When CH₃OH* → CH₃O* + H* on Ir(111) precovered with 7.8 CO/nm² (in-plane cell area 1.03 nm²) is calculated with harmonic transition-state theory on optB88-vdW//rev-vdW-DF2 (remark: the same calculation in rev-vdW-DF2 missed its lab check on clean surfaces' barriers; the layer rearranges into a higher form than its reference, and a lower one may exist), the log10 of the forward rate constant in s⁻¹ (200 °C) is 6.0, the log10 of the forward rate constant in s⁻¹ (300 °C) is 7.1, the log10 of the forward rate constant in s⁻¹ (400 °C) is 8.0, the log10 of the backward rate constant in s⁻¹ (300 °C, per site at unit coverages) is 8.3 and the log10 of the reaction probability per collision from the gas (300 °C, if the layer doesn't block it) is -6.2.
When an O atom (in Cl2MoO2; bonded to Mo, and to Ga of the surface) of reacted MoO2Cl2 (turned into Cl2FMoO2 (with F from the slab, on F and Ga)) on GaN(10-10), with one F on each top Ga and one H on each top N (adsorbate coverage of 1.01 per nm²) is calculated with PBEsol ΔSCF on r2SCAN+rVV10 geometries (remark: not checked against measurements; other products may be lower), the core-level O 1s binding-energy shift (relative to O bonded to Mo in gaseous MoO2Cl2) is -1.43 eV.
When the reaction Hf(NH3)F3* → HfF3* + NH3* on Hf/N-terminated HfN(100) is calculated with optB88-vdW//rev-vdW-DF2 (remark: the same calculation in rev-vdW-DF2 missed its lab check), the activation barrier from the adsorbed reactant is 0.59 eV.
We ran DFT (r2SCAN) on an extra Mo atom in amorphous SiO2 of ordinary density, built by bond switching (charge +1, Fermi level at mid-gap, mean over cells' lowest sites) (remark: not checked against measurements; the glass is a bond-switching model) and found that its solution energy (against bulk Mo) is 4.17 eV and its solution energy (against a free Mo atom) is -1.44 eV.